Simulation summary

When the (100) surface of PdCs2I2Cl4 [I4/mmm] (film thickness 4.0 Å) is calculated with PBEsol, the ionization potential (IP) is 6.1 eV.
When the (001) surface of PtPd6Au2 [C2/m] (15.8 Å film) is calculated with PBEsol, the surface energy is 1.8 J/m^2.
We ran optB88-vdW on a Ge_Ir× center in Ir4Ca3Ge4 [I-43m] (relative to the pure elements, supercell of 33 atoms) (remark: doubtful: it includes the strain energy of another functional's geometry) and found that its formation energy E_f is 1.7 eV.
We ran PBEsol on CuRbH2 [Fd-3m] and found that its mean high-frequency relative permittivity is 5.651, its mean long-wavelength refractive index is 2.377 and its optical anisotropy Δn (ne − no) is 0.000.
When the (10-10) surface of Ti2NSb [P6_3/mmc] (film thickness 13.9 Å) is calculated with HSE06 (remark: doubtful: it includes the strain energy of another functional's geometry), the surface energy is 2.1 J/m^2.
When Al6CoSi2 [P-62m] is calculated with optB86b-vdW, the DOS near EF (about ±0.4 eV) is 0.245 states/eV per atom.
When the (10-10) surface of AgPt2 [P-3m1] (film thickness 11.9 Å) is calculated with PBEsol, the surface energy is 1.8 J/m^2.
We ran PBEsol on ZnCo2Sc3 [P4/mmm] and found that its a is 3.093 Å, its c lattice constant is 9.842 Å, its crystallographic density Dx is 5.611 g/cc, its ⟨dNN⟩ is 2.693 Å and its minimum atomic pair distance r_min is 2.649 Å.
When a V_Ru× center in PdRuLa2 [Fm-3m] (32 atoms per supercell) is calculated with r2SCAN, the DOS near EF (about ±0.4 eV) is 0.548 states/eV per atom.
We ran rSCAN on the (010) surface of Na3BrI2 [Immm] (film thickness 9.4 Å) and found that its ionization potential (IP) is 6.1 eV.
We ran PBEsol on Pt3Co3WTi [P-4m2] and found that its DOS near EF (about ±0.4 eV) is 0.946 states/eV per atom, its spin polarization P close to the Fermi level is -38.64 % and its largest single-site spin moment (m_max) is 1.420 μB.
We ran r2SCAN on the (110) surface of SnZnRhIr [F-43m] (film thickness 11.0 Å) and found that its work function φ is 4.9 eV.
When Zn5AuY2 [P2_1/m] is calculated with BLYP, the DOS near EF (about ±0.4 eV) is 0.549 states/eV per atom.
We ran PET-OMAD-S (machine-learned potential) on Y5GeTe4 [I4/m] and found that its lowest zone-centre optic mode frequency (negative when imaginary) is 40.81 cm^-1.
When a Fe_Co center in Co2BaF6 [P-31m] (1 out of 6) is calculated with HSE06, the calculated max. energy gap near EF is 2.951 eV, the calculated occupied-unoccupied gap is 1.961 eV, the total magnetization of the cell is 19 μB and the largest single-site spin moment (m_max) is 3.731 μB.
When the (001) surface of PdFeSb4 [P2_1/c] (film thickness 6.4 Å) is calculated with PBEsol, the ⟨dNN⟩ is 2.562 Å, the slab thickness between the outermost nuclei is 4.032 Å and the minimum atomic pair distance r_min is 2.539 Å.
We ran LDA on a neutral Pb vacancy in Pb2SeTe [I41/amd] (32-atom cell, from the pure elements) (remark: doubtful: it includes the strain energy of another functional's geometry) and found that its formation energy E_f is 2.2 eV.
When Rh4Ti4AsP3 [P-43m] is calculated with PET-OMAD-S (machine-learned potential), the G_Hill is 62.28 GPa, the Young's modulus (Voigt–Reuss–Hill average) is 166.5 GPa, the highest Gamma-point phonon wavenumber of the calculated cell is 350.5 cm^-1, the energy of mixing ΔE_mix (reference states: TiRhAs and TiRhP, both in space group F-43m) is 2.898 meV/atom, the Hill-averaged Poisson ratio is 0.337 and the polycrystalline P-wave velocity is 6.096 km/s.
We ran MS-B86bl on Sb2SnTe5 [P1] (remark: doubtful: it includes the strain energy of another functional's geometry) and found that its enthalpy of formation is 0.0 eV/atom.
When the (10-10) surface of Ir2B3 [P6_3/mmc] (film thickness 10.7 Å) is calculated with r2SCAN, the surface energy is 1.8 J/m^2.
We ran r2SCAN+D3(BJ) on the (001) surface of MoV3 [Cmcm] (film thickness 4.3 Å) and found that its surface energy is 3.3 J/m^2.
When the (110) surface of BiNbZr2 [P4/mmm] (film thickness 15.5 Å) is calculated with AM05 (remark: doubtful: it includes the strain energy of another functional's geometry), the surface energy is 1.4 J/m^2.
We ran PBEsol on Cr substituting for Mn in MnCoO4 [Imma] (1 in 4) and found that its energy of substitution is -0.3 eV.
When the (110) surface of In2GeS [I-42d] (film thickness 4.2 Å) is calculated with PBEsol, the surface energy is 0.4 J/m^2.